Crystal  System  Functional  Remark  Initial-state chemical shift of the Zn 1s binding energy from its mean in the defect-free film [eV]  Initial-state chemical shift of the Zn 1s XPS binding energy from the same atom's defect-free value [eV]
amorphous phase of In-Ga-Zn-O with 3:1:2 cation stoichiometry  Zn atom (neighbours O at 1.95, 1.97 and 2.00 Å; H at 1.64 Å; nearest metal Zn at 3.12 Å; 1.64 Å from the defect) at two interstitial H from a split H2 (charge 0; as one H on metal and a hydroxyl; the metals nearest to either H are Zn at 1.6 Å, Zn at 1.9 Å, Ga at 2.3 Å, Zn at 2.5 Å and In at 2.7 Å)  r²SCAN  not checked against measurements; a learned potential made the glass; includes a lasting rearrangement of the glass; with the core hole its sign may differ  0.46  0.21
low-density amorphous InGaZnO4 (5.53 g/cm³)  Zn atom (bonded to 4 O; 3.36 Å from the defect) at an O vacancy holding one H (charge -1; as H on metal; the missing O was bonded to 1 Ga and 2 Zn; nearest metals Zn at 1.2 Å, Zn at 1.8 Å, Ga at 1.9 Å, Zn at 3.3 Å and Ga at 3.8 Å)  r²SCAN  not checked against measurements; a learned potential made the glass; it may ionize in a larger cell; metals trap two of the electrons, and in HSE06 such forms are almost never as stable as charge +1; without the cell's charged background, about 0.2 eV higher per unit of positive charge; with the core hole its sign may differ  -0.02  -0.28
amorphous Ga-Zn-O with Ga:Zn = 1:5  Zn atom (bonded to 3 O; to 4 O without the defect; 3.98 Å from the defect) at interstitial H (charge +1; as a hydroxyl; nearest metals Zn at 2.4 Å, Zn at 2.5 Å, Zn at 2.6 Å, Zn at 2.6 Å and Ga at 2.8 Å)  r²SCAN  not checked against measurements; a learned potential made the glass; without the cell's charged background, about 0.2 eV higher per unit of positive charge; with the core hole its sign may differ  0.34  0.38
amorphous Ga-Zn-O with Ga:Zn = 1:2  Zn atom (bonded to 4 O; 3.93 Å from the defect) at an O vacancy (charge +2; the missing O was bonded to 1 Ga and 3 Zn; nearest metals Ga at 1.8 Å, Zn at 2.2 Å, Zn at 2.3 Å, Zn at 2.3 Å and Zn at 3.1 Å)  r²SCAN  not checked against measurements; a learned potential made the glass; without the cell's charged background, about 0.2 eV higher per unit of positive charge; with the core hole its sign may differ  0.90  0.39